DFT results

crystal; space group; system; functional; remark; result
NaLiHg2Cl6; R-3, rhombohedral; -; r2SCAN+rVV10; -; "Vzz(Na) 0.103 ×10²¹ V/m²; Na-site field-gradient asymmetry parameter 0.00; absolute value of eQV_zz/h at the sodium nucleus 0.258 MHz; highest nuclear quadrupole resonance frequency of sodium 0.129 MHz; Vzz(Li) 0.00 ×10²¹ V/m²; Vzz(Cl) 16.2 ×10²¹ V/m²"
Cm2PoO2; I4/mmm, tetragonal; -; DFT-HSE06; -; calculated band gap 1.37 eV
Ge(NH3)2F4; P2_1/c, monoclinic; -; r2SCAN+rVV10; -; formation enthalpy -1.41 eV/atom
Mg2IrAu; P4/mmm; -; DFT-r2SCAN; -; "imaginary part of the dielectric constant due to interband transitions at 3 eV 13; imaginary part of the dielectric constant due to interband transitions at 5 eV 4.3"
CsBaAsSe4; P2_1/m, monoclinic; -; r2SCAN + spin-orbit coupling; -; "spin splitting of the valence band 0.00 meV; spin-splitting parameter α of the valence band 0.00 eV Å; energy separation of the spin-split conduction bands 0.00 meV; conduction-band spin-splitting coefficient α 0.00 eV Å"
La2PtCu; Amm2, orthorhombic; -; DFT-r2SCAN; -; "G-modulus 14.1 GPa; elastic modulus (E) 39.6 GPa; Poisson's coefficient ν 0.40; ρ_calc 8.81 g/cm³; B 68.1 GPa; universal anisotropic index 0.42"
Y3Rh9Sn3P2; P-62m, hexagonal; -; DFT-r2SCAN; -; "intensity reflection coefficient at 450 nm 47 %; intensity reflection coefficient at 550 nm 49 %; intensity reflection coefficient at 633 nm 54 %; intensity reflection coefficient at 650 nm 55 %"
La3Rh4Al2; C2/m; -; DFT-r2SCAN; -; "average Bader volume per La atom 22.3 Å^3; average Bader volume per Rh atom 25.7 Å^3; average Bader volume per Al atom 10.6 Å^3"
C12H18MnO14S2; P-1; -; r2SCAN+U+rVV10; -; "energy separation to the next valence band of the same spin 0.29 eV; depth of the opposite-spin valence-band top below the VBM 1.02 eV"
LaNbRh2Sb2; Pmn2_1, orthorhombic; -; DFT-r2SCAN; -; "energy above the convex hull 31 meV/atom; cohesive energy 5.28 eV/atom; ρ_calc 8.31 g/cm³; formation enthalpy with spin-orbit coupling -0.884 eV/atom"
Ru2GaGe; Fm-3m, cubic; -; DFT-r2SCAN; -; "G-modulus 88.1 GPa; elastic modulus (E) 235 GPa; Poisson's coefficient ν 0.33; ρ_calc 10.6 g/cm³; B 232 GPa; universal anisotropic index 0.40"
LaPdGa; Pnma; -; DFT-r2SCAN; -; "G-modulus 22.7 GPa; elastic modulus (E) 62.5 GPa; Poisson's coefficient ν 0.38; ρ_calc 8.03 g/cm³; B 83.3 GPa; universal anisotropic index 0.84"
VF3; I41/a; -; r2SCAN+U; -; "depth of the other spin channel's band edge below the valence band maximum 3.81 eV; energy separation between the spin-up and spin-down conduction band minima 1.35 eV"
AcCoRhO6; P312, trigonal; -; r2SCAN+U; -; "hole eff. mass (ab plane) 1.8 m0; m*h,∥c 28 m0"
CeAu3Al7; R-3c, rhombohedral; -; DFT-r2SCAN; -; calculated electronic band gap Eg with SOC included 0.00 eV
Cs2NpBr6; Fm-3m, cubic; neptunium-237 Mössbauer spectra; DFT-r2SCAN; -; Np isomer shift relative to NpAl2 -3 mm/s
TaVB4; P6/mmm; -; DFT-r2SCAN; -; "stiffness matrix element C11 669 GPa; stiffness matrix element C12 119 GPa; stiffness matrix element C13 153 GPa; stiffness matrix element C33 375 GPa; stiffness matrix element C44 231 GPa"
ZnCrF5; C2/c; -; r2SCAN+U; elastically unstable; "stiffness matrix element C11 165 GPa; stiffness matrix element C12 28.3 GPa; stiffness matrix element C13 77.0 GPa; stiffness matrix element C22 125 GPa; stiffness matrix element C23 39.8 GPa; stiffness matrix element C33 158 GPa"
Pd2Se3; C2/m; -; DFT-r2SCAN; -; "small-sphere absorption in water over the 400–700 nm range 18 μm²/μm³; small-sphere absorption in water over the 700–1350 nm range 4.2 μm²/μm³"
NaCePo2; R-3m, rhombohedral; -; r2SCAN+rVV10; -; "Vzz(Na) -0.016 ×10²¹ V/m²; Na-site field-gradient asymmetry parameter 0.03; absolute value of eQV_zz/h at the sodium nucleus 0.040 MHz; highest nuclear quadrupole resonance frequency of sodium 0.020 MHz; Vzz(Po) 0.17 ×10²¹ V/m²; Po-site field-gradient asymmetry parameter 0.47"
Pd3AgAu4; I4/mmm, tetragonal; -; DFT-r2SCAN; metallic, and in good metals electrons carry most of the heat; "K/μ 4.15; longitudinal speed of sound 3.69 km/s; shear wave velocity 1.58 km/s; average acoustic velocity 1.78 km/s; ΘD 209 K; lower limit of lattice thermal conductivity 0.59 W m⁻¹ K⁻¹"
K3Tl2RhO6; C2/m, monoclinic; -; r2SCAN shifted to the HSE06 gap; -; "calculated E_onset − Eg 0.44 eV; direct absorption onset at α = 10 μm⁻¹ 2.66 eV; absorption coefficient at 589 nm from direct transitions 0.11 per μm; ideal PCE at 0.5 μm absorber thickness (direct transitions only) 14.1 %"
EuMg2Si2; I4/mmm, tetragonal; -; DFT-r2SCAN; -; calculated band gap 0.00 eV
PuAgZnAs2; P3m1; -; DFT-HSE06; -; calculated band gap 0.00 eV